Calculated properties

SnSTe (P3m1)
functional: vdW-DF-cx
density of states within about 0.2 eV of the Fermi level: 0.343 states/eV per atom

CoAl2(001) (I4/mmm), film thickness 4.1 Å
functional: DFT (r2SCAN)
density of states within about 0.2 eV of the Fermi level: 1.235 states/eV per atom

Pb3Sn, (0001) film, about 11 Å thick, with In for the outermost Pb
functional: DFT (LDA)
remark: doubtful
density of states within about 0.2 eV of the Fermi level: 0.451 states/eV per atom

NbSSe (R3m), two-dimensional crystal, layer number N = 1
functional: DFT (PBE)
density of states within about 0.2 eV of the Fermi level: 0.902 states/eV per atom

Mn2IrGe (F-43m)
functional: DFT (LDA)
density of states within about 0.2 eV of the Fermi level: 0.758 states/eV per atom
mean Fermi velocity: 2.054 10⁵ m/s
spin polarisation near the Fermi level: 92.49 %
largest spin moment on one atom: 2.781 μB

SiAl2 (P-3m1)
functional: PW91
density of states within about 0.2 eV of the Fermi level: 0.404 states/eV per atom
mean Fermi velocity: 13.58 10⁵ m/s

Pd2Pt4Ge3(010) (Amm2), film thickness 17.4 Å
functional: DFT (PBE)
density of states within about 0.2 eV of the Fermi level: 0.269 states/eV per atom

ordered W0.2Mo0.8 (Fmmm)
functional: DFT (PBE)
density of states within about 0.2 eV of the Fermi level: 0.582 states/eV per atom